Calculated properties

Task: estimate the DFT-PBEsol result for the ordered InP0.25Sb0.75 (11-20) surface [R3m] (9.0 Å thick film).
Answer: valence band maximum below the vacuum level 4.73 eV

Task: estimate the HSE12 result for the LaBiO4 (001) surface [C2/c] (6.2 Å thick film).
Answer: calculated energy band gap 2.78 eV